First-principles data

1. Ac2CuO4 (P4/nmm): r²SCAN magnetic moment per atom 0.0 μ_B/atom
2. In15Sn16SbO56 (R-3m): r²SCAN magnetic moment per atom 0.0 μ_B/atom
3. Ca6Zn2As2Se5 (R-3m): r²SCAN+rVV10 magnetic moment per atom 0.0 μ_B/atom
4. Rb2Na4MgSc4HfO12 (Pmma): HSE magnetic moment per atom 0.0 μ_B/atom
5. Ta3Co2Au3 (P4/mmm): r²SCAN magnetic moment per atom 0.0 μ_B/atom
6. TlDyS2 (R-3m): r²SCAN+rVV10 (remark: 4f moments left out) magnetic moment per atom 0.0 μ_B/atom
7. ZrTa2N (P4/nmm): r²SCAN magnetic moment per atom 0.0 μ_B/atom
8. Zr5CTe3 (C2/m): r²SCAN magnetic moment per atom 0.0 μ_B/atom
9. La2MgZrO6 (P21/c): r²SCAN magnetic moment per atom 0.0 μ_B/atom
10. BiMg2V3O12 (C2/c): r²SCAN+U magnetic moment per atom 0.0 μ_B/atom
11. NdRu2Si (Cmcm): r²SCAN+rVV10 (remark: 4f moments left out) magnetic moment per atom 0.0 μ_B/atom
12. NaSi2(AsO4)3 (R-3): r²SCAN+rVV10 magnetic moment per atom 0.0 μ_B/atom